DFT results

- a shorted capacitor of polar (Pca21) Hf0.5Zr0.5O2 (111) between Ru(0001) electrodes, 6 cation planes thick, ordered alloy, hcp Ru strained to fit the film, abrupt single-domain model, polarization counted from cubic fluorite, with W in place of all the outermost cations and 1 O added for each outermost cation at its top interface, polarized away from the top interface: TASK on r2SCAN+rVV10 geometries (remark: the same calculation in HSE06 missed its lab check; the film became distorted at an interface) electron barrier (interface that the polarization points away from) 2.20 eV, electron barrier (interface that the polarization points toward) 2.37 eV, hole barrier (interface that the polarization points away from) 3.05 eV, hole barrier (interface that the polarization points toward) 2.89 eV